Simulation summary

At the PBEsol level, TaNbV3 in Cm, monoclinic (remark: without LO-TO splitting) shows a top zone-centre optical mode of 227 1/cm.
At the PBEsol level, WRu2Ni in I4/mmm, tetragonal shows a C13 of 270.0 GPa, a C33 of 411.7 GPa, a C44 of 186.1 GPa, a ν_H of 0.309, a longitudinal wave velocity of the polycrystalline aggregate of 5.947 km s⁻¹ and a transverse elastic wave velocity in the polycrystal of 3.126 km s⁻¹.
According to HSE06, TaTiGe in I4/mmm, tetragonal has a calculated band gap E_g of 0.00 eV.
According to LDA, Sc2InAlN4 in Cmmm has an orientationally averaged effective hole mass (harmonic average) of 0.303 m0, a Hill shear modulus of 153.1 GPa, an E_Hill of 373.8 GPa, a ν_H of 0.221 and a longitudinal wave velocity of the polycrystalline aggregate of 8.693 km s⁻¹.
According to r2SCAN+rVV10, ScTaO4 in P21/c has a calculated lowest direct band-gap energy E_dir of 3.104 eV.
According to LDA, CsRbK2ZnP2 in R3m has an orientationally averaged effective hole mass (harmonic average) of 1.325 m0, a Hill shear modulus of 6.96 GPa, an E_Hill of 18.63 GPa, a C11 of 30.88 GPa and a C12 of 11.94 GPa.
At the PBEsol level, Ca2Cu3Si in R-3m (on the lattice of Ca2Ir3Si) shows a basal-plane resistivity due to electron-phonon scattering at 300 K of 20.77 μΩ cm, a c-axis electron-phonon resistivity at 300 K of 13.47 μΩ cm, a λ of 0.346 and a mean free path of electrons at 300 K of 8.601 nm.
In experiments on unstrained SiO2 (quartz, P3121), the band gap is 9.0 eV (approximate). According to HISS, silica in I-42d, tetragonal (+3% uniaxial strain along [110]) has a calculated band gap E_g of 8.36 eV.
At the HSE06 level, MgZrZn in P4/nmm (+3.6% biaxial strain in the (001) plane, other dimensions held) shows a density of states N(E) averaged over approximately E_F ± 0.2 eV of 0.532 states/eV per atom, an energy relative to the unstrained structure of 22.54 meV atom⁻¹ and a mean biaxial stress (tension positive) of 4.175 GPa.
At the PBEsol+D3(BJ) level, BaCaS2 in R-3m, rhombohedral (on the lattice of SrCaS2) shows a calculated band gap E_g of 1.53 eV.
According to PBEsol, PbZn2CdSe2Te2 in Cm has an E_form of -0.39 eV per atom.
At the HSE06 level, silicon disulfide in Pna2_1, orthorhombic (+1.5% biaxial strain in the (001) plane) shows a calculated band gap E_g of 4.17 eV.